Calculated properties

Al5B2P2As5 (R3m); r2SCAN meta-GGA; CBM effective mass: 0.26 m₀
PbHgBr2I2 (C2/m); DFT-LDA; CBM effective mass: 0.26 m₀
Ti3Pt3Ge2Si (I-4m2); mBJ (remark: doubtful); CBM effective mass: 0.58 m₀
Y2CuAgSe4 (Cm); AK13 (remark: doubtful); CBM effective mass: 1.12 m₀
LaAgCdP2 (P3m1); SCAN+rVV10; CBM effective mass: 0.40 m₀
Mg4GeSe3S2 (Cm); WC (remark: doubtful); CBM effective mass: 0.15 m₀
BaTiN2 (I-42d); r2SCAN meta-GGA; CBM effective mass: 1.55 m₀
BeSiSb2 (I-42d); HSE06 hybrid DFT; CBM effective mass: 0.30 m₀
LuScNb2O8 (I-4m2); mBJ; CBM effective mass: 1.26 m₀
Ca4Cl5F3 (Pm); WC; CBM effective mass: 1.12 m₀
Mg2AgAlS4 (I-42m); v2-sregTM; CBM effective mass: 0.26 m₀
CaAs2N4 (Cc); optB88-vdW; CBM effective mass: 0.37 m₀
LiO4Cl (I-42m); DFT-LDA; CBM effective mass: 0.74 m₀
Ga5SbAs4 (I-4); DFT (PBEsol) (remark: doubtful: the gap is so narrow that the bands may be inverted); CBM effective mass: 0.02 m₀
Sr5Se2S2Te (Cm); DFT (PBEsol) (remark: doubtful); CBM effective mass: 0.38 m₀
ScInN2 (I4_1/amd); DFT (PBEsol); CBM effective mass: 0.21 m₀
Ga4Se5S (Cm); r²SCAN+D3(BJ); CBM effective mass: 0.17 m₀
CaPdO3 (P6_322); HSE06 hybrid DFT (remark: doubtful); CBM effective mass: 2.00 m₀
KGeH3 (R3m); vdW-DF-cx; CBM effective mass: 0.60 m₀
CuC2N3 (Cmcm); DFT-LDA; CBM effective mass: 0.31 m₀
Sb4Se4Br3Cl (P3m1); r2SCAN meta-GGA; CBM effective mass: 0.33 m₀
In2CH2 (P-3m1); r2SCAN meta-GGA; CBM effective mass: 0.17 m₀
RbLaSTe (R3m); WC; CBM effective mass: 0.62 m₀
In2HfO5 (Cmcm); r²SCAN+D3(BJ)-ATM; CBM effective mass: 0.34 m₀